First-principles data

## Tl2LaAgTe3 (Cmcm)
a search for other structures (r²SCAN, from learned potentials' guesses) results
relative energy of the lowest competing CSP structure (this crystal = 0): -78 meV/atom

## Nb5GeSb2 (I4/mcm, tetragonal)
Meep, on r²SCAN+rVV10 results
dense-line contrast of the mask: 95.9 %
mask-induced best-focus difference between two pitches: 5.5 nm